Relaxed structures from a DFT study of one Re atom on free-standing monolayer 1H-MoSe2 with O in place of one Se of the upper face

They can include metastable forms and reference structures, such as a clean host or a free molecule. Learned potentials proposed many of the starting structures, and made any amorphous part.

A slab (Mo27OReSe53, net moment 3 μB), relaxed in r2SCAN+rVV10:
82
Lattice="14.8664 8.5831 0 -14.8664 8.5831 0 0 0 17" pbc="T T F"
Se -0.006 0.254 6.592
Se -2.066 14.133 6.689
Se 2.052 14.134 6.691
Se -1.7 2.935 6.935
Se 1.687 2.934 6.935
Se -0.006 11.416 6.943
Se 4.962 2.869 7.028
Se -9.827 5.729 7.041
Se -6.606 5.72 7.049
Se -3.331 5.742 7.012
Se 3.319 5.742 7.012
Se 6.593 5.72 7.049
Se 9.814 5.729 7.04
Se -0.006 5.759 6.974
Se -11.556 8.606 6.995
Se -8.268 8.587 7.047
Se -5 8.567 7.036
Se -1.682 8.576 6.987
Se 1.669 8.577 6.987
Se 4.987 8.568 7.036
Se 8.255 8.587 7.047
Se 11.543 8.606 6.996
Se -6.644 11.435 7.04
Se -3.395 11.376 6.984
Se 3.382 11.376 6.984
Se 6.631 11.435 7.04
Se 9.891 11.452 7.028
Mo -0.008 15.114 7.412
Mo -1.596 1.022 8.537
Mo 1.584 1.021 8.537
Mo -0.006 3.831 8.599
Mo -11.549 6.671 8.638
Mo 11.537 6.67 8.638
Mo -0.006 9.529 8.618
Mo -1.708 12.363 8.565
Mo 1.695 12.363 8.565
Mo -6.604 3.816 8.707
Mo -3.307 3.833 8.661
Mo 3.295 3.833 8.661
Mo 6.591 3.816 8.707
Mo -8.238 6.685 8.715
Mo -4.963 6.673 8.701
Mo -1.659 6.681 8.653
Mo 1.647 6.681 8.652
Mo 4.95 6.674 8.701
Mo 8.226 6.685 8.715
Mo -9.937 9.548 8.684
Mo -6.63 9.539 8.709
Mo -3.331 9.515 8.667
Mo 3.319 9.515 8.667
Mo 6.618 9.539 8.709
Mo 9.924 9.548 8.685
Mo -4.988 12.387 8.681
Mo 4.974 12.387 8.681
O -0.006 0.328 9.637
Re -0.008 15.597 9.567
Se -0.006 11.468 10.214
Se -1.625 2.845 10.27
Se 1.613 2.845 10.269
Se -4.931 2.865 10.345
Se 4.918 2.866 10.345
Se -9.918 5.734 10.33
Se -3.285 5.724 10.335
Se -0.006 5.709 10.294
Se 3.273 5.724 10.335
Se 9.905 5.733 10.33
Se -11.679 8.608 10.263
Se -1.642 8.588 10.305
Se 1.63 8.588 10.305
Se 11.667 8.607 10.264
Se -3.299 11.431 10.298
Se 3.286 11.431 10.298
Se -6.598 5.72 10.375
Se 6.585 5.72 10.375
Se -8.296 8.599 10.367
Se -4.962 8.583 10.355
Se 4.95 8.583 10.355
Se 8.282 8.598 10.367
Se -6.619 11.448 10.364
Se 6.606 11.448 10.364
Se -1.775 14.202 10.408
Se 1.761 14.204 10.407

A slab (Mo27OReSe53, net moment 3 μB), relaxed in r2SCAN+rVV10:
82
Lattice="14.8664 8.5831 0 -14.8664 8.5831 0 0 0 17" pbc="T T F"
Se 0.004 0.354 6.383
Se 1.689 3.187 6.557
Se 1.765 14.135 6.647
Se -1.729 2.972 6.701
Se -11.58 8.538 6.687
Se 5.088 14.167 6.734
Se 4.964 2.869 6.773
Se -3.346 5.74 6.834
Se 3.336 5.836 6.8
Se -0.041 5.867 6.764
Se -8.278 8.536 6.811
Se -6.593 5.658 6.864
Se 6.612 5.718 6.882
Se 8.319 8.538 6.945
Se -4.998 8.567 6.863
Se -1.704 8.629 6.869
Se 1.647 8.643 6.856
Se 4.999 8.597 6.884
Se -6.629 11.413 6.893
Se -0.091 11.449 6.917
Se 3.317 11.393 6.869
Se 6.655 11.364 6.89
Se 9.915 11.353 6.893
Se -4.984 14.239 6.938
Se 11.589 8.443 6.963
Se -3.341 11.458 6.957
Se -1.514 14.397 7.408
Mo 1.142 16.075 8.08
Mo 1.572 1.356 8.161
Mo -0.014 3.919 8.349
Mo -1.531 1.11 8.357
Mo 3.291 3.881 8.393
Mo -9.977 9.518 8.391
Mo 3.456 15.013 8.37
Mo -3.298 3.82 8.481
Mo 6.549 3.783 8.508
Mo -8.283 6.622 8.484
Mo -4.981 6.655 8.516
Mo -1.688 6.702 8.483
Mo 1.64 6.714 8.463
Mo 4.955 6.691 8.521
Mo -6.676 9.482 8.517
Mo -0.024 9.529 8.54
Mo 3.326 9.526 8.537
Mo 1.621 12.319 8.505
Mo 8.281 12.347 8.545
Mo 4.993 12.355 8.516
Mo 8.23 6.621 8.592
Mo -3.378 9.504 8.553
Mo 6.644 9.498 8.576
Mo 9.989 9.48 8.585
Mo -5.036 12.349 8.615
Mo -1.715 12.263 8.705
Mo -3.491 15.084 8.745
O 0.102 0.379 9.38
Re -0.907 15.772 9.36
Se -11.84 8.525 9.826
Se 1.607 2.963 10.034
Se 1.462 14.379 10.039
Se 4.843 2.804 10.089
Se -1.575 2.904 10.08
Se -0.016 5.742 10.093
Se 3.274 5.725 10.12
Se -8.399 8.55 10.119
Se -4.895 2.838 10.194
Se -6.627 5.698 10.17
Se -3.309 5.71 10.154
Se 6.528 5.67 10.2
Se -5.037 8.53 10.192
Se -1.686 8.556 10.182
Se 1.65 8.561 10.171
Se 4.96 8.566 10.212
Se 8.309 8.55 10.241
Se 11.833 8.551 10.236
Se -6.728 11.363 10.203
Se 3.301 11.444 10.179
Se 6.628 11.413 10.21
Se 4.967 14.25 10.188
Se -3.425 11.309 10.287
Se 0.03 11.377 10.251
Se 9.714 5.61 10.354
Se -2 13.998 10.617

A slab (Mo27OReSe53, net moment 3 μB), relaxed in r2SCAN+rVV10:
82
Lattice="14.8664 8.5831 0 -14.8664 8.5831 0 0 0 17" pbc="T T F"
Se -0.013 0.228 6.581
Se -2.03 14.141 6.704
Se 2.005 14.141 6.703
Se -1.704 2.935 6.894
Se 1.678 2.935 6.894
Se -0.013 5.763 6.936
Se -0.013 11.417 6.932
Se 4.955 2.867 6.991
Se -9.848 5.729 7.007
Se -6.614 5.721 7.008
Se -3.337 5.745 6.972
Se 3.312 5.745 6.972
Se 6.589 5.721 7.008
Se 9.822 5.729 7.007
Se -11.566 8.601 6.971
Se -8.278 8.589 7.01
Se -5.005 8.572 6.997
Se -1.686 8.581 6.954
Se 1.66 8.581 6.954
Se 4.98 8.572 6.997
Se 8.252 8.589 7.01
Se 11.54 8.601 6.971
Se -6.646 11.438 7.003
Se -3.389 11.385 6.96
Se 3.364 11.385 6.96
Se 6.621 11.437 7.003
Se 9.886 11.45 6.991
Re -0.012 15.139 7.387
Mo -1.606 1.034 8.51
Mo 1.58 1.034 8.51
Mo -3.312 3.837 8.621
Mo -0.013 3.835 8.56
Mo 3.286 3.837 8.621
Mo -1.667 6.683 8.615
Mo 1.641 6.683 8.615
Mo 11.532 6.67 8.625
Mo -3.337 9.515 8.634
Mo -0.013 9.526 8.594
Mo 3.311 9.515 8.634
Mo -4.994 12.388 8.65
Mo -1.71 12.365 8.562
Mo 1.684 12.365 8.562
Mo 4.968 12.388 8.65
Mo 3.309 15.252 8.625
Mo -6.611 3.817 8.668
Mo 6.585 3.817 8.668
Mo -8.247 6.684 8.675
Mo -4.97 6.675 8.66
Mo 4.944 6.675 8.66
Mo 8.221 6.684 8.675
Mo -9.945 9.547 8.651
Mo -6.638 9.54 8.67
Mo 6.612 9.54 8.67
Mo 9.92 9.547 8.651
Mo -0.012 15.598 9.55
O -0.013 0.34 9.598
Se -1.632 2.857 10.235
Se 1.606 2.857 10.235
Se -11.691 8.612 10.238
Se 11.665 8.612 10.238
Se -0.013 11.456 10.203
Se -4.937 2.869 10.306
Se 4.911 2.869 10.306
Se -9.913 5.733 10.299
Se -6.604 5.722 10.333
Se -3.295 5.726 10.295
Se -0.013 5.712 10.255
Se 3.269 5.726 10.295
Se 6.579 5.721 10.333
Se 9.888 5.733 10.299
Se -8.302 8.598 10.329
Se -4.972 8.581 10.316
Se -1.652 8.584 10.275
Se 1.627 8.583 10.275
Se 4.946 8.581 10.316
Se 8.276 8.598 10.329
Se -6.629 11.447 10.327
Se -3.314 11.422 10.272
Se 3.288 11.422 10.272
Se 6.603 11.447 10.327
Se -1.81 14.181 10.419
Se 1.785 14.18 10.419

A slab (Mo27OReSe53, net moment 3 μB), relaxed in r2SCAN+rVV10:
82
Lattice="14.8664 8.5831 0 -14.8664 8.5831 0 0 0 17" pbc="T T F"
Se -11.115 8.389 6.567
Se -14.591 8.59 6.708
Se 11.28 8.469 6.814
Se 1.677 2.98 6.866
Se -6.518 5.678 6.942
Se 6.571 5.731 6.936
Se 3.301 5.763 6.934
Se 0 5.865 6.898
Se -8.05 8.526 6.859
Se -4.855 8.561 6.95
Se -6.57 11.417 6.919
Se -9.834 11.461 6.853
Se -5.034 14.246 6.942
Se 5.076 14.205 6.877
Se -1.678 14.361 6.95
Se 1.618 14.354 6.922
Se -1.635 2.771 7.028
Se -3.251 5.684 6.992
Se -1.627 8.617 6.989
Se 1.648 8.639 6.98
Se 4.901 8.602 6.962
Se 8.139 8.556 6.955
Se 6.618 11.412 6.956
Se 9.902 11.415 6.979
Se -3.278 11.461 6.959
Se 0 11.494 6.974
Se 3.288 11.477 6.959
Mo -12.615 9.41 8.175
Mo 3.362 3.811 8.524
Mo -11.43 6.673 8.453
Mo -9.72 9.495 8.458
Mo -0.065 15.434 8.543
Re 0.041 1.612 8.564
Mo 0.021 4.128 8.631
Mo -8.18 6.646 8.555
Mo 8.199 6.647 8.611
Mo -4.897 6.663 8.623
Mo 1.646 6.715 8.628
Mo 4.926 6.686 8.612
Mo 11.436 6.656 8.604
Mo 12.649 9.263 8.632
Mo -6.52 9.507 8.581
Mo 6.541 9.524 8.63
Mo 9.773 9.485 8.626
Mo -3.27 9.563 8.633
Mo 0.009 9.59 8.644
Mo 3.286 9.583 8.634
Mo -8.241 12.382 8.561
Mo -4.968 12.364 8.604
Mo 4.981 12.381 8.6
Mo 8.267 12.37 8.622
Mo -1.657 12.455 8.617
Mo 1.653 12.481 8.604
Mo -3.331 3.781 8.654
Mo -1.62 6.703 8.654
O 14.311 8.585 9.634
Se 1.69 2.697 10.14
Se -11.402 8.551 10.108
Se -9.874 5.73 10.199
Se 3.3 5.669 10.244
Se -8.178 8.554 10.208
Se -9.874 11.38 10.17
Se -6.613 11.41 10.245
Se -1.652 14.409 10.236
Se 1.647 14.513 10.162
Se -1.616 2.781 10.258
Se -6.579 5.712 10.259
Se -3.281 5.696 10.298
Se 6.566 5.68 10.256
Se 8.138 8.541 10.294
Se -4.908 8.578 10.28
Se -1.636 8.63 10.304
Se 1.659 8.631 10.296
Se 4.902 8.582 10.294
Se 6.596 11.439 10.283
Se 9.879 11.408 10.297
Se -3.292 11.482 10.281
Se 0.012 11.535 10.277
Se 3.289 11.52 10.274
Se -5.029 14.24 10.271
Se 0.03 5.841 10.39
Se 11.275 8.437 10.433

A slab (Mo27OReSe53, net moment 3 μB), relaxed in r2SCAN+rVV10:
82
Lattice="14.8664 8.5831 0 -14.8664 8.5831 0 0 0 17" pbc="T T F"
Se -1.829 3.364 6.438
Se 0.36 16.826 6.471
Se 1.481 2.757 6.748
Se 3.259 5.712 6.849
Se -0.028 5.937 6.761
Se -11.41 8.518 6.777
Se 1.794 14.153 6.793
Se 4.927 2.86 6.85
Se -9.827 5.682 6.864
Se 6.602 5.736 6.899
Se -6.594 5.761 6.904
Se 9.91 5.777 6.932
Se -3.38 5.888 6.859
Se -8.217 8.607 6.897
Se 1.633 8.641 6.898
Se 4.95 8.569 6.881
Se 8.298 8.594 6.931
Se -4.955 8.669 6.931
Se -1.685 8.695 6.92
Se 3.334 11.404 6.893
Se 6.608 11.43 6.891
Se 9.834 11.447 6.866
Se -6.605 11.484 6.925
Se -0.033 11.488 6.935
Se -3.293 11.532 6.969
Se -1.685 14.38 7.005
Se 11.831 8.758 7.214
Re -0.768 1.495 7.571
Mo -0.104 4.028 8.337
Mo -3.416 3.924 8.433
Mo -13.125 9.291 8.379
Mo 3.213 3.763 8.462
Mo 6.559 3.822 8.542
Mo 1.614 6.698 8.512
Mo 4.913 6.658 8.528
Mo -1.665 6.751 8.523
Mo -9.912 9.535 8.522
Mo 4.976 12.381 8.549
Mo 0.277 15.173 8.472
Mo 3.38 15.211 8.492
Mo -6.629 3.839 8.552
Mo -8.242 6.692 8.551
Mo 8.24 6.682 8.592
Mo -4.966 6.753 8.579
Mo 3.313 9.52 8.554
Mo 6.589 9.525 8.554
Mo -6.611 9.579 8.583
Mo -3.319 9.611 8.61
Mo -0.01 9.584 8.583
Mo 9.868 9.62 8.628
Mo 1.693 12.363 8.557
Mo -4.979 12.455 8.606
Mo -1.632 12.471 8.623
Mo 11.426 6.708 8.703
Mo 13.429 8.546 9.338
Se -1.65 2.639 9.746
O 0.432 16.812 9.66
Se 1.484 2.746 9.976
Se 3.233 5.651 10.142
Se 4.852 2.867 10.158
Se -4.957 2.957 10.209
Se -9.876 5.712 10.198
Se -3.294 5.74 10.184
Se -0.035 5.729 10.169
Se 6.54 5.717 10.208
Se -6.612 5.751 10.22
Se -11.554 8.541 10.173
Se 4.936 8.545 10.207
Se -8.278 8.606 10.211
Se -1.66 8.617 10.234
Se 1.648 8.575 10.206
Se 8.198 8.608 10.243
Se 3.336 11.413 10.217
Se 6.606 11.438 10.213
Se -6.665 11.479 10.232
Se 1.78 14.255 10.217
Se -1.554 14.508 10.237
Se 9.814 5.711 10.322
Se -4.97 8.637 10.26
Se -3.303 11.523 10.271
Se 0.022 11.482 10.253
Se 11.281 8.562 10.562

A slab (Mo27OReSe53, net moment 3 μB), relaxed in r2SCAN+rVV10:
82
Lattice="14.8664 8.5831 0 -14.8664 8.5831 0 0 0 17" pbc="T T F"
Se -14.477 8.363 6.381
Se -11.372 8.555 6.837
Se 1.675 2.913 6.922
Se 1.774 14.182 6.852
Se -9.786 5.664 6.965
Se 3.299 5.723 7.035
Se 8.153 8.508 7.048
Se -8.162 8.566 6.999
Se 1.654 8.584 7.038
Se -9.873 11.447 6.984
Se 0.021 11.443 6.999
Se 3.368 11.399 7.005
Se -6.582 11.458 7.038
Se -3.285 11.475 7.048
Se -1.677 14.305 6.953
Se -1.612 2.93 7.057
Se -6.512 5.676 7.094
Se 6.587 5.699 7.057
Se 9.894 5.738 7.092
Se -0.006 5.753 7.081
Se -3.273 5.853 7.058
Se 11.56 8.545 7.077
Se -4.917 8.619 7.077
Se -1.63 8.633 7.064
Se 4.94 8.558 7.07
Se 6.7 11.41 7.092
Se -4.806 2.784 7.332
Re -1.079 0.685 8.108
Mo -13.14 9.433 8.366
Mo 0.148 15.298 8.381
Mo -11.495 6.654 8.527
Mo 3.311 3.764 8.637
Mo -9.86 9.516 8.608
Mo 1.703 12.392 8.622
Mo 0.045 3.805 8.702
Mo 4.933 6.638 8.717
Mo -8.206 6.671 8.674
Mo 1.662 6.688 8.707
Mo 3.293 9.532 8.701
Mo -6.588 9.563 8.701
Mo -3.266 9.595 8.727
Mo 0.028 9.579 8.699
Mo -8.264 12.37 8.691
Mo -4.948 12.405 8.713
Mo 4.994 12.378 8.675
Mo -1.591 12.453 8.658
Mo -3.283 15.257 8.731
Mo -6.59 3.817 8.807
Mo 8.187 6.644 8.758
Mo -4.923 6.739 8.765
Mo -1.644 6.767 8.759
Mo 6.563 9.499 8.758
Mo -3.21 4.185 8.879
Mo 9.606 9.282 8.884
Mo 11.895 10.269 9.037
O -14.669 8.512 9.355
Se 1.657 2.664 10.219
Se -11.602 8.553 10.17
Se -1.469 14.448 10.236
Se 1.674 14.388 10.178
Se 3.281 5.644 10.345
Se -9.918 5.743 10.279
Se -8.263 8.583 10.324
Se -9.929 11.382 10.308
Se 0.054 11.516 10.323
Se 3.312 11.471 10.329
Se 6.548 5.645 10.389
Se 0.041 5.731 10.361
Se -6.608 5.761 10.404
Se 4.879 8.549 10.383
Se 1.653 8.597 10.367
Se -4.946 8.675 10.387
Se -1.602 8.685 10.396
Se 6.579 11.445 10.402
Se -6.608 11.451 10.366
Se -3.236 11.526 10.356
Se -4.952 14.279 10.374
Se -4.959 2.869 10.49
Se -3.286 5.975 10.547
Se 8.025 8.462 10.55
Se -1.599 3.077 10.582
Se 11.329 8.446 10.619

A slab (Mo27OSe53), relaxed in r2SCAN+rVV10:
81
Lattice="14.8664 8.5831 0 -14.8664 8.5831 0 0 0 17" pbc="T T F"
Se -14.857 8.58 6.706
Se -1.651 2.845 6.925
Se 1.669 2.845 6.925
Se -11.56 8.593 6.924
Se 11.578 8.593 6.925
Se -1.629 14.3 6.925
Se 1.646 14.3 6.924
Se -4.952 2.861 6.963
Se -9.899 5.717 6.955
Se -6.598 5.721 6.978
Se -3.295 5.713 6.974
Se 0.009 5.722 6.955
Se 3.313 5.713 6.973
Se 6.616 5.721 6.979
Se -8.254 8.583 6.973
Se -4.946 8.579 6.985
Se -1.645 8.578 6.978
Se 1.663 8.578 6.978
Se 4.964 8.579 6.985
Se 8.272 8.583 6.973
Se -9.897 11.444 6.963
Se -6.596 11.439 6.979
Se -3.29 11.442 6.973
Se 0.009 11.434 6.962
Se 3.308 11.442 6.973
Se 6.614 11.439 6.979
Se -4.95 14.3 6.955
Mo -1.536 0.889 8.515
Mo -13.311 9.471 8.515
Mo 0.009 15.378 8.515
Mo -6.597 3.81 8.633
Mo -3.285 3.786 8.614
Mo 0.009 3.786 8.583
Mo 3.304 3.786 8.614
Mo -11.575 6.684 8.583
Mo -8.262 6.675 8.628
Mo -4.944 6.666 8.638
Mo -1.639 6.66 8.628
Mo 1.657 6.66 8.628
Mo 4.962 6.666 8.637
Mo 8.28 6.675 8.628
Mo -9.928 9.538 8.614
Mo -6.605 9.534 8.637
Mo -3.291 9.538 8.637
Mo 0.009 9.535 8.633
Mo 3.309 9.538 8.637
Mo 6.623 9.534 8.638
Mo 9.945 9.538 8.614
Mo -8.252 12.393 8.633
Mo -4.938 12.403 8.628
Mo -1.626 12.414 8.614
Mo 1.644 12.414 8.613
Mo 4.956 12.403 8.628
Mo -3.274 15.267 8.583
O -14.857 8.579 9.537
Se -1.599 2.765 10.231
Se 1.618 2.764 10.23
Se -11.656 8.588 10.23
Se 11.674 8.589 10.23
Se -1.584 14.385 10.23
Se 1.602 14.385 10.23
Se -4.93 2.848 10.281
Se -9.938 5.739 10.27
Se -6.606 5.72 10.29
Se -3.283 5.69 10.283
Se 0.009 5.677 10.271
Se 3.301 5.69 10.283
Se 6.624 5.72 10.29
Se -8.281 8.584 10.283
Se -4.946 8.579 10.294
Se -1.64 8.572 10.29
Se 1.658 8.572 10.289
Se 4.964 8.579 10.294
Se 8.298 8.584 10.284
Se -9.919 11.431 10.281
Se -6.593 11.447 10.29
Se 6.611 11.447 10.29
Se -3.275 11.465 10.283
Se 0.009 11.459 10.281
Se 3.294 11.465 10.283
Se -4.911 14.322 10.271
